Simulation summary

| Compound | Space group | Case | Method | Work function φ [eV] |
|---|---|---|---|---|
| MgLaSn(100) surface | I4/mmm | d_slab = 9.1 Å | r2SCAN+SOC | 3.41 |
| rhombohedral BaBiO3(10-10) surface | - | d_slab = 5.3 Å | r2SCAN | 4.85 |